* Ru2PtNi (P-6m2): PBEsol unit-cell edge length a 2.686 Å, c-axis length 8.427 Å, mass per unit volume 14.38 g/cm3, average distance from each atom to its closest neighbor 2.563 Å
* half-Heusler lithium zinc arsenide: LDA average volume per atom 16.3 A^3/atom